Al5 W1 in P6322 (0.2 at.% excess W) was studied in RPBE + transition-state theory with r2SCAN vibrations (remark: the same calculation in r2SCAN missed its lab check on diffusion in compounds; a lower path may exist), where its Ea(W, ⊥ c, 300 °C) for net transport, non-tracer equals 2.55 eV, its common logarithm of the basal-plane net-transport diffusivity (not the tracer value) of tungsten in cm²/s at 100 °C equals -38.1, its common logarithm of the basal-plane net-transport diffusivity (not the tracer value) of tungsten in cm²/s at 300 °C equals -26.0 and its common logarithm of the basal-plane net-transport diffusivity (not the tracer value) of tungsten in cm²/s at 400 °C equals -22.7. Within DD-r2SCAN, a N_i center in monoclinic HfO2 in P21/c (net spin 0 μB at charge +3 and 1 μB at charge +2) is found to have a (3+/2+) triple donor level above the valence band of 1.19 eV and a (3+/2+) triple donor level below the conduction band of 5.39 eV. Within RPBE on rescaled rev-vdW-DF2 geometries, atomic B on the Al-terminated θ-CuAl2(001) surface (1.4 B atoms/nm², most stable site) (remark: the same calculation in rev-vdW-DF2 missed its lab check on pure metals) is found to have an E_ads(B) vs. BH3(g) − 3/2 H2(g) (exothermic if < 0) of 0.04 eV. N on O's site in amorphous In-Ga oxide (In:Ga = 1:2) (charge -1, as a nitride ion, with N bonded to Ga at 1.83 Å, In at 2.04 Å, In at 2.08 Å) was studied in r2SCAN (remark: a learned potential made the glass), where its highest harmonic vibrational frequency of the defect atoms (host fixed) equals 772 cm-1 and its Bader charge of that N equals -1.50 e. Within r2SCAN+rVV10, the reaction Si3H8(g) + H* → SiH3* + Si2H6(g) (exchange with a surface group; the molecule's Si atom gives one of its own H atoms to the leaving group, and takes the surface's) at a surface Si atom on H-covered Si(001)-2×1, strained by +1.5% in its plane (2.44 nm² cell) is found to have a d(Si-Si) of the new bond, product of 2.34 angstrom and a d_Si-H (new bond, final state) of 1.49 angstrom. Within RPBE on rescaled rev-vdW-DF2 geometries, the Co/Si-terminated CoSi(100) slab with W substituted for one of its top-layer Si atoms (remark: the same calculation in rev-vdW-DF2 missed its lab check on pure metals; the clean slab may be magnetic) is found to have a ΔE_sub (W from W(s), Si to Si(s)) of 2.23 eV. ZrO2 (Pca2₁) ((111) film at +1% biaxial strain, uniform polarization reversal with the polar and spacer layers swapping roles) was studied in LDA (remark: the same calculation in r2SCAN+rVV10 missed its lab check; real films switch at far lower fields), where its ideal coercive field from the steepest point of the switching energy profile, forward equals 10.5 MV/cm and its intrinsic coercive field from the maximum slope of the switching path, backward equals 10.5 MV/cm. a single interstitial Ru atom in a-In2O3 (mean over cells' lowest sites) was studied in DD-PBE0 on r2SCAN geometries (remark: not checked against measurements; a learned potential made the glass; charge or spin leaves the guest in some cells; an electronic state is unsure; a charge between them is left out, as it didn't stay on the guest), where its (4+/0) transition level above the valence band equals 2.27 eV. a bilayer of MoSSe (Se-Mo-S from the bottom) on MoSSe (S-Mo-Se from the bottom) in AbA AcA stacking (sites lettered from the bottom, anions in capitals) was studied in LDA (remark: not checked against measurements), where its relative energy with respect to AbA BaB stacking equals 72.39 meV per unit cell and its interlayer distance between facing atomic planes equals 3.770 angstrom. N5 Ta3 in Cmcm was studied in optB88-vdW//rev-vdW-DF2 (remark: not checked against measurements), where its harmonic formation free energy at 200 °C relative to solid Ta and gaseous N2 at 1 bar equals -0.958 eV per atom, its harmonic formation free energy at 300 °C relative to solid Ta and gaseous N2 at 1 bar equals -0.901 eV per atom and its harmonic formation free energy at 400 °C relative to solid Ta and gaseous N2 at 1 bar equals -0.845 eV per atom. Within r2SCAN+rVV10//rev-vdW-DF2, the reaction Ni(CH2CHCH2)* → Ni* + CH2CHCH2* on Si-terminated NiSi2(111) (remark: the same calculation in rev-vdW-DF2 missed its lab check; the saddle is mainly another motion than the bond's breaking) is found to have an activation barrier relative to the adsorbed reactant of 0.98 eV. a Si dangling bond backed by two Si and one Ge near the interface of the HfO2/SiO2 stack on Si0.75Ge0.25(001) strained to Si (0.4 Å into the Si0.75Ge0.25 from interface 1, the upper (001) face of Si0.75Ge0.25 against SiO2, total charge +1, reaction: Si-H → bare Si + H in a nearby bond) was studied in r2SCAN (remark: one path at one site in one model; the products have a lower arrangement; the same calculation in HSE06 missed its lab check), where its reverse reaction barrier equals 0.48 eV. the gas-phase reaction AlH(CH3)F → Al(CH2)F + H2 was studied in PBE0-D3(BJ) (remark: the same calculation in ωB97M-V missed its lab check on main-group barriers; the saddle lies below the separated products), where its transition-state enthalpy relative to reactants at 298 K, one step equals 306.4 kJ/mol and its entropy of activation at 298 K and 1 bar for a single step equals -11 J/(mol K). Within r2SCAN+rVV10, a full inhibitor layer of butanethiol (bound by BuSH + OH* → C4H9S* + H2O) on Cu2O(100) with 5.6 bridging OH per nm² (a model of copper's native oxide) (1.43 nm² cell, 5.6 molecules per nm²) is found to have a mean S-Cu bond length to the surface of 2.13 angstrom, a Bader charge of the largest adsorbed moiety of a molecule, averaged over the molecules of -0.36 e and a Δμ per cell vs. the uninhibited surface (positive for positive end outward) of 0.46 e Å. Al2 C1 Nb3 in P4132 (r2SCAN structure) was studied in LAK, where its ρ₀λ product (constant mean free path approximation) equals 33.9 ×10⁻¹⁶ Ω m². the transition state of the gas-phase reaction CH3C(O)OH + SiH(NH2)3 → H2 + Si(NH2)3(OC(O)(CH3)) (singlet path; second reactant: a molecular model of a hydride on nitride; surface modeled: silicon nitride) was studied in ωB97X-D3(BJ), where its r_H–O (breaking bond) equals 1.07 angstrom, its H-O Mayer bond order (breaking bond) equals 0.68, its r_Si–H (breaking bond) equals 1.64 angstrom, its Si-H Mayer bond order (breaking bond) equals 0.61, its incipient H–H bond length equals 1.19 angstrom and its Mayer bond index of the incipient H–H bond equals 0.29.